Relaxed structures from a DFT study of SiCl4 adsorbed on Si-terminated tetragonal MoSi2(112) precovered with 2.4 (CH3)3CN per nm²

They can include metastable forms and reference structures, such as a clean host or a free molecule. Learned potentials proposed many of the starting structures, and made any amorphous part.

A slab (C16Cl4H36Mo32N4Si81), relaxed in rev-vdW-DF2 with the first 64 atoms held:
173
Lattice="12.8556 0 0 -0.0108 12.8556 0 0 0 30" pbc="T T F"
Si 0.033 0.033 6
Si 6.461 0.033 6
Si 3.244 3.247 6
Si 9.672 3.247 6
Si 0.028 6.461 6
Si 6.456 6.461 6
Si 3.239 9.675 6
Si 9.667 9.675 6
Si 4.03 0.817 6.673
Si 10.458 0.817 6.673
Si 0.814 4.031 6.673
Si 7.242 4.031 6.673
Si 4.025 7.245 6.673
Si 10.453 7.245 6.673
Si 0.808 10.459 6.673
Si 7.236 10.459 6.673
Mo 1.63 1.631 7.321
Mo 8.058 1.631 7.321
Mo 4.841 4.845 7.321
Mo 11.269 4.845 7.321
Mo 1.624 8.059 7.321
Mo 8.052 8.059 7.321
Mo 4.836 11.273 7.321
Mo 11.263 11.273 7.321
Si 5.657 2.445 7.968
Si 12.085 2.445 7.968
Si 2.44 5.659 7.968
Si 8.868 5.659 7.968
Si 5.652 8.873 7.968
Si 12.079 8.873 7.968
Si 2.435 12.087 7.968
Si 8.863 12.087 7.968
Si 0.015 0.015 8.641
Si 6.443 0.015 8.641
Si 3.226 3.229 8.641
Si 9.654 3.229 8.641
Si 0.01 6.443 8.641
Si 6.438 6.443 8.641
Si 3.221 9.657 8.641
Si 9.649 9.657 8.641
Mo 4.042 0.829 9.289
Mo 10.47 0.829 9.289
Mo 0.826 4.043 9.289
Mo 7.253 4.043 9.289
Mo 4.037 7.257 9.289
Mo 10.465 7.257 9.289
Mo 0.82 10.471 9.289
Mo 7.248 10.471 9.289
Si 1.642 1.643 9.937
Si 8.069 1.643 9.937
Si 4.853 4.857 9.937
Si 11.281 4.857 9.937
Si 1.636 8.071 9.937
Si 8.064 8.071 9.937
Si 4.847 11.285 9.937
Si 11.275 11.285 9.937
Si 5.639 2.427 10.609
Si 12.066 2.427 10.609
Si 2.422 5.641 10.609
Si 8.85 5.641 10.609
Si 5.633 8.855 10.609
Si 12.061 8.855 10.609
Si 2.417 12.069 10.609
Si 8.845 12.069 10.609
Mo 0.022 0.018 11.29
Mo 6.449 0.019 11.293
Mo 3.231 3.232 11.287
Mo 9.659 3.233 11.285
Mo 0.017 6.446 11.29
Mo 6.445 6.447 11.29
Mo 3.226 9.66 11.285
Mo 9.654 9.659 11.284
Si 4.027 0.804 11.867
Si 10.454 0.803 11.861
Si 0.811 4.042 11.881
Si 7.239 4.041 11.883
Si 4.021 7.229 11.861
Si 10.449 7.229 11.86
Si 0.805 10.469 11.88
Si 7.232 10.47 11.878
Si 1.629 1.593 12.636
Si 8.057 1.593 12.638
Si 1.624 8.02 12.634
Si 8.052 8.019 12.633
Si 4.803 4.843 12.702
Si 11.229 4.841 12.7
Si 4.796 11.272 12.702
Si 11.223 11.268 12.695
Mo 5.639 2.427 13.162
Mo 12.065 2.426 13.16
Mo 2.409 5.624 13.193
Mo 8.837 5.623 13.193
Mo 5.632 8.853 13.161
Mo 12.06 8.852 13.16
Mo 8.833 12.049 13.189
Mo 2.401 12.051 13.19
Si 6.261 0.076 13.869
Si 12.69 0.073 13.855
Si 3.259 3.223 13.893
Si 9.681 3.221 13.89
Si 6.255 6.504 13.859
Si 12.684 6.502 13.856
Si 9.68 9.649 13.886
Si 3.253 9.654 13.89
Si 3.948 0.837 14.389
Si 10.38 0.839 14.375
Si 0.925 3.783 14.374
Si 7.349 3.786 14.382
Si 3.943 7.271 14.375
Si 10.378 7.264 14.373
Si 0.921 10.208 14.37
Si 7.351 10.207 14.363
N 0.884 5.528 14.942
N 7.318 5.536 14.943
N 0.873 11.948 14.942
N 7.317 11.947 14.94
H 1.9 1.304 16.157
H 2.053 7.676 16.226
H 8.555 7.654 16.243
H 8.583 1.18 16.268
H 6.816 1.427 16.339
H 6.787 7.892 16.341
H 0.133 1.374 16.405
C 0.975 5.793 16.437
C 7.415 5.804 16.438
H 0.282 7.864 16.361
C 0.957 12.213 16.438
C 7.428 12.191 16.437
H 9.518 5.241 16.529
H 3.093 5.286 16.519
H 9.538 11.653 16.498
H 3.102 11.844 16.526
C 7.647 0.82 16.727
C 1.057 0.858 16.708
H 5.252 5.949 16.675
H 11.662 5.861 16.671
C 1.148 7.285 16.718
C 7.628 7.291 16.717
H 11.647 12.152 16.658
H 5.261 12.275 16.676
H 2.007 3.927 16.913
H 8.398 3.909 16.924
H 12.36 4.23 16.875
H 5.893 4.293 16.856
H 8.441 10.303 16.896
H 2.109 10.408 16.891
H 5.948 10.641 16.878
H 12.437 10.572 16.908
C 2.153 5.015 17.021
C 8.57 4.994 17.029
C 8.6 11.389 17.007
C 2.18 11.502 17.019
C 12.522 5.302 17.075
C 6.091 5.355 17.072
C 6.117 11.712 17.078
C 12.534 11.656 17.081
Cl 4.287 2.093 17.736
H 1.214 1.034 17.784
H 7.715 0.979 17.815
H 1.248 7.446 17.803
H 7.711 7.452 17.803
H 2.248 5.235 18.096
H 8.666 5.218 18.103
H 8.705 11.607 18.081
H 2.254 11.714 18.097
H 6.126 5.491 18.164
H 12.552 5.454 18.165
H 12.547 11.838 18.167
H 6.149 11.863 18.169
Si 4.626 2.205 19.738
Cl 6.552 2.782 20.089
Cl 4.314 0.369 20.573
Cl 3.355 3.556 20.589

A slab (C16Cl4H36Mo32N4Si81), relaxed in rev-vdW-DF2 with the first 64 atoms held:
173
Lattice="12.8556 0 0 -0.0108 12.8556 0 0 0 30" pbc="T T F"
Si 0.033 0.033 6
Si 6.461 0.033 6
Si 3.244 3.247 6
Si 9.672 3.247 6
Si 0.028 6.461 6
Si 6.456 6.461 6
Si 3.239 9.675 6
Si 9.667 9.675 6
Si 4.03 0.817 6.673
Si 10.458 0.817 6.673
Si 0.814 4.031 6.673
Si 7.242 4.031 6.673
Si 4.025 7.245 6.673
Si 10.453 7.245 6.673
Si 0.808 10.459 6.673
Si 7.236 10.459 6.673
Mo 1.63 1.631 7.321
Mo 8.058 1.631 7.321
Mo 4.841 4.845 7.321
Mo 11.269 4.845 7.321
Mo 1.624 8.059 7.321
Mo 8.052 8.059 7.321
Mo 4.836 11.273 7.321
Mo 11.263 11.273 7.321
Si 5.657 2.445 7.968
Si 12.085 2.445 7.968
Si 2.44 5.659 7.968
Si 8.868 5.659 7.968
Si 5.652 8.873 7.968
Si 12.079 8.873 7.968
Si 2.435 12.087 7.968
Si 8.863 12.087 7.968
Si 0.015 0.015 8.641
Si 6.443 0.015 8.641
Si 3.226 3.229 8.641
Si 9.654 3.229 8.641
Si 0.01 6.443 8.641
Si 6.438 6.443 8.641
Si 3.221 9.657 8.641
Si 9.649 9.657 8.641
Mo 4.042 0.829 9.289
Mo 10.47 0.829 9.289
Mo 0.826 4.043 9.289
Mo 7.253 4.043 9.289
Mo 4.037 7.257 9.289
Mo 10.465 7.257 9.289
Mo 0.82 10.471 9.289
Mo 7.248 10.471 9.289
Si 1.642 1.643 9.937
Si 8.069 1.643 9.937
Si 4.853 4.857 9.937
Si 11.281 4.857 9.937
Si 1.636 8.071 9.937
Si 8.064 8.071 9.937
Si 4.847 11.285 9.937
Si 11.275 11.285 9.937
Si 5.639 2.427 10.609
Si 12.066 2.427 10.609
Si 2.422 5.641 10.609
Si 8.85 5.641 10.609
Si 5.633 8.855 10.609
Si 12.061 8.855 10.609
Si 2.417 12.069 10.609
Si 8.845 12.069 10.609
Mo 0.022 0.019 11.29
Mo 6.45 0.019 11.29
Mo 3.231 3.232 11.286
Mo 9.659 3.232 11.284
Mo 0.016 6.446 11.29
Mo 6.444 6.447 11.293
Mo 3.226 9.66 11.287
Mo 9.654 9.661 11.285
Si 4.027 0.802 11.862
Si 10.454 0.801 11.859
Si 0.811 4.041 11.88
Si 7.237 4.043 11.878
Si 4.022 7.231 11.868
Si 10.448 7.231 11.861
Si 0.806 10.469 11.881
Si 7.233 10.469 11.883
Si 1.63 1.592 12.635
Si 8.057 1.592 12.634
Si 1.624 8.02 12.636
Si 8.052 8.02 12.638
Si 4.801 4.844 12.702
Si 11.229 4.84 12.695
Si 4.798 11.271 12.702
Si 11.224 11.269 12.7
Mo 5.637 2.425 13.161
Mo 12.065 2.424 13.16
Mo 2.407 5.623 13.191
Mo 8.838 5.622 13.19
Mo 5.633 8.855 13.162
Mo 12.06 8.853 13.16
Mo 2.403 12.051 13.193
Mo 8.832 12.051 13.193
Si 6.261 0.075 13.86
Si 12.691 0.075 13.856
Si 3.258 3.225 13.891
Si 9.686 3.222 13.887
Si 6.254 6.503 13.867
Si 12.684 6.501 13.854
Si 9.677 9.648 13.889
Si 3.254 9.651 13.892
Si 3.952 0.839 14.378
Si 10.383 0.838 14.372
Si 0.927 3.78 14.37
Si 7.355 3.78 14.364
Si 3.942 7.266 14.391
Si 10.375 7.266 14.375
Si 0.919 10.211 14.373
Si 7.344 10.213 14.38
N 0.878 5.521 14.941
N 7.322 5.521 14.94
N 0.879 11.956 14.942
N 7.315 11.961 14.943
H 2.079 1.235 16.235
H 8.555 1.23 16.235
H 1.895 7.734 16.158
H 6.787 1.457 16.348
H 8.572 7.612 16.27
H 6.806 7.858 16.33
H 0.308 1.44 16.36
C 0.959 5.788 16.436
C 7.428 5.767 16.437
H 0.126 7.805 16.393
C 0.97 12.219 16.438
C 7.419 12.228 16.437
H 9.538 5.231 16.506
H 3.104 5.421 16.529
H 3.085 11.696 16.529
H 9.526 11.676 16.516
C 1.166 0.853 16.721
C 7.636 0.861 16.716
H 11.649 5.728 16.654
H 5.261 5.848 16.667
C 1.048 7.29 16.704
C 7.635 7.253 16.725
H 11.659 12.308 16.673
H 5.255 12.354 16.691
H 8.441 3.881 16.901
H 2.111 3.985 16.893
H 12.44 4.149 16.909
H 5.949 4.216 16.878
H 1.987 10.343 16.909
H 8.415 10.339 16.916
H 5.913 10.706 16.869
H 12.338 10.669 16.869
C 8.598 4.967 17.012
C 2.182 5.079 17.02
C 2.14 11.429 17.024
C 8.583 11.425 17.021
C 12.536 5.233 17.079
C 6.115 5.288 17.076
C 12.512 11.739 17.074
C 6.103 11.769 17.08
H 1.262 1.012 17.807
H 7.726 1.021 17.802
H 7.694 7.416 17.813
H 1.196 7.467 17.78
Cl 4.277 8.505 17.765
H 8.7 5.186 18.086
H 2.253 5.292 18.098
H 2.23 11.645 18.1
H 8.684 11.648 18.094
H 6.143 5.444 18.165
H 12.549 5.418 18.165
H 6.145 11.907 18.172
H 12.543 11.886 18.165
Si 4.311 8.62 19.794
Cl 4.156 10.563 20.398
Cl 6.059 7.836 20.5
Cl 2.745 7.556 20.557

A slab (C16Cl4H36Mo32N4Si81), relaxed in rev-vdW-DF2 with the first 64 atoms held:
173
Lattice="12.8556 0 0 -0.0108 12.8556 0 0 0 30" pbc="T T F"
Si 0.033 0.033 6
Si 6.461 0.033 6
Si 3.244 3.247 6
Si 9.672 3.247 6
Si 0.028 6.461 6
Si 6.456 6.461 6
Si 3.239 9.675 6
Si 9.667 9.675 6
Si 4.03 0.817 6.673
Si 10.458 0.817 6.673
Si 0.814 4.031 6.673
Si 7.242 4.031 6.673
Si 4.025 7.245 6.673
Si 10.453 7.245 6.673
Si 0.808 10.459 6.673
Si 7.236 10.459 6.673
Mo 1.63 1.631 7.321
Mo 8.058 1.631 7.321
Mo 4.841 4.845 7.321
Mo 11.269 4.845 7.321
Mo 1.624 8.059 7.321
Mo 8.052 8.059 7.321
Mo 4.836 11.273 7.321
Mo 11.263 11.273 7.321
Si 5.657 2.445 7.968
Si 12.085 2.445 7.968
Si 2.44 5.659 7.968
Si 8.868 5.659 7.968
Si 5.652 8.873 7.968
Si 12.079 8.873 7.968
Si 2.435 12.087 7.968
Si 8.863 12.087 7.968
Si 0.015 0.015 8.641
Si 6.443 0.015 8.641
Si 3.226 3.229 8.641
Si 9.654 3.229 8.641
Si 0.01 6.443 8.641
Si 6.438 6.443 8.641
Si 3.221 9.657 8.641
Si 9.649 9.657 8.641
Mo 4.042 0.829 9.289
Mo 10.47 0.829 9.289
Mo 0.826 4.043 9.289
Mo 7.253 4.043 9.289
Mo 4.037 7.257 9.289
Mo 10.465 7.257 9.289
Mo 0.82 10.471 9.289
Mo 7.248 10.471 9.289
Si 1.642 1.643 9.937
Si 8.069 1.643 9.937
Si 4.853 4.857 9.937
Si 11.281 4.857 9.937
Si 1.636 8.071 9.937
Si 8.064 8.071 9.937
Si 4.847 11.285 9.937
Si 11.275 11.285 9.937
Si 5.639 2.427 10.609
Si 12.066 2.427 10.609
Si 2.422 5.641 10.609
Si 8.85 5.641 10.609
Si 5.633 8.855 10.609
Si 12.061 8.855 10.609
Si 2.417 12.069 10.609
Si 8.845 12.069 10.609
Mo 0.023 0.019 11.29
Mo 6.45 0.019 11.29
Mo 3.232 3.232 11.285
Mo 9.66 3.232 11.284
Mo 0.017 6.446 11.29
Mo 6.444 6.447 11.293
Mo 3.226 9.66 11.286
Mo 9.654 9.661 11.285
Si 4.027 0.801 11.86
Si 10.454 0.801 11.86
Si 0.811 4.041 11.88
Si 7.237 4.043 11.877
Si 4.022 7.231 11.868
Si 10.448 7.231 11.86
Si 0.806 10.469 11.881
Si 7.234 10.469 11.883
Si 1.63 1.592 12.634
Si 8.058 1.591 12.633
Si 1.625 8.02 12.636
Si 8.052 8.02 12.638
Si 4.802 4.845 12.702
Si 11.229 4.84 12.696
Si 4.798 11.27 12.702
Si 11.224 11.269 12.7
Mo 5.637 2.425 13.161
Mo 12.065 2.424 13.16
Mo 2.407 5.623 13.19
Mo 8.839 5.621 13.189
Mo 5.634 8.855 13.163
Mo 12.06 8.853 13.16
Mo 2.404 12.051 13.194
Mo 8.832 12.051 13.194
Si 6.26 0.076 13.858
Si 12.691 0.073 13.856
Si 3.258 3.227 13.89
Si 9.686 3.221 13.885
Si 6.256 6.504 13.869
Si 12.686 6.501 13.855
Si 3.255 9.65 13.892
Si 9.676 9.648 13.89
Si 3.949 0.843 14.374
Si 10.385 0.835 14.374
Si 0.927 3.78 14.369
Si 7.357 3.78 14.362
Si 3.945 7.263 14.391
Si 10.377 7.266 14.374
Si 0.92 10.21 14.373
Si 7.343 10.214 14.382
N 0.88 5.52 14.942
N 7.324 5.519 14.939
N 0.879 11.955 14.942
N 7.313 11.964 14.943
H 2.067 1.242 16.23
H 8.575 1.22 16.246
H 1.911 7.726 16.161
H 6.808 1.471 16.334
H 8.595 7.599 16.271
H 6.83 7.857 16.338
H 0.295 1.434 16.363
C 0.967 5.784 16.438
C 7.438 5.762 16.436
H 0.143 7.806 16.405
C 0.972 12.217 16.437
C 7.409 12.234 16.437
H 9.544 5.208 16.497
H 3.11 5.403 16.523
H 3.089 11.706 16.519
H 9.509 11.657 16.532
C 1.159 0.853 16.72
C 7.643 0.864 16.715
H 11.656 5.737 16.663
H 5.272 5.862 16.679
C 7.656 7.245 16.728
C 1.064 7.284 16.71
H 11.66 12.29 16.673
H 5.247 12.398 16.675
H 8.437 3.867 16.895
H 2.109 3.973 16.89
H 5.946 4.222 16.875
H 12.438 4.151 16.906
H 2 10.348 16.909
H 8.379 10.334 16.927
H 5.874 10.737 16.852
H 12.353 10.658 16.873
C 8.604 4.952 17.006
C 2.187 5.066 17.017
C 2.148 11.436 17.02
C 8.559 11.418 17.031
C 12.541 5.234 17.082
C 6.124 5.291 17.078
C 12.518 11.729 17.075
C 6.082 11.795 17.07
Cl 4.298 8.527 17.734
H 1.258 1.012 17.806
H 7.721 1.026 17.802
H 7.721 7.403 17.816
H 1.22 7.457 17.786
H 8.711 5.169 18.08
H 2.264 5.279 18.095
H 8.655 11.642 18.104
H 2.243 11.653 18.095
H 6.159 5.438 18.169
H 12.559 5.412 18.169
H 6.118 11.929 18.163
H 12.549 11.879 18.165
Si 4.659 8.649 19.732
Cl 6.593 9.211 20.061
Cl 4.338 6.82 20.579
Cl 3.409 10.015 20.587

A slab (C16Cl4H36Mo32N4Si81), relaxed in rev-vdW-DF2 with the first 64 atoms held:
173
Lattice="12.8556 0 0 -0.0108 12.8556 0 0 0 30" pbc="T T F"
Si 0.033 0.033 6
Si 6.461 0.033 6
Si 3.244 3.247 6
Si 9.672 3.247 6
Si 0.028 6.461 6
Si 6.456 6.461 6
Si 3.239 9.675 6
Si 9.667 9.675 6
Si 4.03 0.817 6.673
Si 10.458 0.817 6.673
Si 0.814 4.031 6.673
Si 7.242 4.031 6.673
Si 4.025 7.245 6.673
Si 10.453 7.245 6.673
Si 0.808 10.459 6.673
Si 7.236 10.459 6.673
Mo 1.63 1.631 7.321
Mo 8.058 1.631 7.321
Mo 4.841 4.845 7.321
Mo 11.269 4.845 7.321
Mo 1.624 8.059 7.321
Mo 8.052 8.059 7.321
Mo 4.836 11.273 7.321
Mo 11.263 11.273 7.321
Si 5.657 2.445 7.968
Si 12.085 2.445 7.968
Si 2.44 5.659 7.968
Si 8.868 5.659 7.968
Si 5.652 8.873 7.968
Si 12.079 8.873 7.968
Si 2.435 12.087 7.968
Si 8.863 12.087 7.968
Si 0.015 0.015 8.641
Si 6.443 0.015 8.641
Si 3.226 3.229 8.641
Si 9.654 3.229 8.641
Si 0.01 6.443 8.641
Si 6.438 6.443 8.641
Si 3.221 9.657 8.641
Si 9.649 9.657 8.641
Mo 4.042 0.829 9.289
Mo 10.47 0.829 9.289
Mo 0.826 4.043 9.289
Mo 7.253 4.043 9.289
Mo 4.037 7.257 9.289
Mo 10.465 7.257 9.289
Mo 0.82 10.471 9.289
Mo 7.248 10.471 9.289
Si 1.642 1.643 9.937
Si 8.069 1.643 9.937
Si 4.853 4.857 9.937
Si 11.281 4.857 9.937
Si 1.636 8.071 9.937
Si 8.064 8.071 9.937
Si 4.847 11.285 9.937
Si 11.275 11.285 9.937
Si 5.639 2.427 10.609
Si 12.066 2.427 10.609
Si 2.422 5.641 10.609
Si 8.85 5.641 10.609
Si 5.633 8.855 10.609
Si 12.061 8.855 10.609
Si 2.417 12.069 10.609
Si 8.845 12.069 10.609
Mo 0.022 0.019 11.29
Mo 6.45 0.019 11.29
Mo 3.231 3.232 11.285
Mo 9.659 3.232 11.284
Mo 0.017 6.446 11.29
Mo 6.444 6.447 11.293
Mo 3.226 9.66 11.287
Mo 9.654 9.661 11.285
Si 4.027 0.801 11.861
Si 10.454 0.801 11.86
Si 0.811 4.041 11.88
Si 7.237 4.042 11.878
Si 4.022 7.231 11.868
Si 10.448 7.231 11.86
Si 0.806 10.469 11.881
Si 7.233 10.469 11.883
Si 1.63 1.592 12.634
Si 8.058 1.591 12.634
Si 1.624 8.02 12.636
Si 8.052 8.02 12.638
Si 4.802 4.844 12.702
Si 11.229 4.84 12.695
Si 4.798 11.27 12.701
Si 11.224 11.269 12.7
Mo 5.637 2.425 13.161
Mo 12.065 2.424 13.16
Mo 2.406 5.623 13.191
Mo 8.839 5.622 13.19
Mo 5.633 8.854 13.163
Mo 12.06 8.853 13.16
Mo 2.404 12.051 13.194
Mo 8.832 12.051 13.194
Si 6.261 0.076 13.858
Si 12.69 0.074 13.856
Si 3.258 3.226 13.89
Si 9.686 3.221 13.886
Si 6.255 6.503 13.869
Si 12.685 6.501 13.855
Si 9.676 9.648 13.89
Si 3.254 9.65 13.893
Si 3.949 0.842 14.375
Si 10.383 0.836 14.374
Si 0.926 3.78 14.37
Si 7.356 3.779 14.362
Si 3.943 7.264 14.39
Si 10.375 7.266 14.374
Si 0.92 10.211 14.373
Si 7.343 10.213 14.381
N 0.878 5.52 14.942
N 7.323 5.518 14.94
N 0.878 11.956 14.942
N 7.312 11.962 14.943
H 2.079 1.235 16.236
H 1.892 7.731 16.16
H 8.569 1.217 16.251
H 6.801 1.464 16.339
H 8.58 7.604 16.271
H 6.813 7.854 16.341
H 0.309 1.44 16.358
C 0.961 5.784 16.438
C 7.433 5.761 16.437
H 0.125 7.801 16.405
C 0.969 12.219 16.438
C 7.408 12.228 16.439
H 9.542 5.219 16.499
H 3.106 5.418 16.529
H 3.083 11.692 16.523
H 9.509 11.656 16.531
C 1.166 0.853 16.721
C 7.638 0.858 16.719
H 11.65 5.722 16.656
H 5.266 5.848 16.675
C 7.644 7.245 16.729
C 1.048 7.285 16.71
H 11.658 12.308 16.672
H 5.245 12.383 16.676
H 8.442 3.871 16.895
H 2.114 3.98 16.891
H 12.442 4.142 16.907
H 5.95 4.213 16.874
H 1.984 10.343 16.914
H 8.382 10.329 16.925
H 5.878 10.724 16.851
H 12.338 10.67 16.869
C 8.603 4.957 17.007
C 2.184 5.074 17.02
C 2.139 11.429 17.023
C 8.559 11.413 17.03
C 12.537 5.226 17.08
C 6.121 5.283 17.077
C 12.511 11.739 17.073
C 6.081 11.784 17.07
Cl 4.277 8.513 17.735
H 1.26 1.012 17.806
H 7.714 1.019 17.806
H 7.71 7.403 17.817
H 1.204 7.459 17.786
H 8.708 5.174 18.081
H 2.256 5.285 18.098
H 2.235 11.647 18.098
H 8.655 11.636 18.104
H 6.152 5.432 18.168
H 12.55 5.408 18.166
H 6.117 11.915 18.163
H 12.542 11.886 18.164
Si 4.617 8.61 19.737
Cl 6.545 9.18 20.091
Cl 4.3 6.77 20.561
Cl 3.35 9.958 20.598
